When CsK2BSe3 (space group Pmmn) is calculated with r²SCAN+rVV10, the K quadrupolar coupling constant CQ (absolute value) is 2.75 MHz, the highest pure quadrupole resonance frequency of potassium is 1.39 MHz, the electric field gradient Vzz at B is 2.23 ×10²¹ V/m², the electric field gradient asymmetry η at the boron nucleus is 0.07, the B quadrupolar coupling constant CQ (absolute value) is 2.19 MHz and the highest pure quadrupole resonance frequency of boron is 1.10 MHz. When Ba2CuMgV2F14 (space group C2/c, no. 15) is calculated with r²SCAN+U, the Cu quadrupolar coupling constant CQ (absolute value) is 98.4 MHz, the highest pure quadrupole resonance frequency of copper is 49.3 MHz, the electric field gradient Vzz at Mg is 1.31 ×10²¹ V/m², the electric field gradient asymmetry η at the magnesium nucleus is 0.44, the Mg quadrupolar coupling constant CQ (absolute value) is 6.32 MHz and the highest pure quadrupole resonance frequency of magnesium is 1.83 MHz. We ran r2SCAN on CaMgHgF6 (space group P42nm) and found that its Mg quadrupolar coupling constant CQ (absolute value) is 3.18 MHz and its highest pure quadrupole resonance frequency of magnesium is 0.939 MHz. We ran r2SCAN on Ca3ZnGa3Ge2 (space group P-62m, no. 189) and found that its Zn quadrupolar coupling constant CQ (absolute value) is 1.82 MHz, its highest pure quadrupole resonance frequency of zinc is 0.546 MHz, its electric field gradient Vzz at Ga is -3.34 ×10²¹ V/m², its electric field gradient asymmetry η at the gallium nucleus is 0.12, its Ga quadrupolar coupling constant CQ (absolute value) is 13.8 MHz and its highest pure quadrupole resonance frequency of gallium is 6.93 MHz.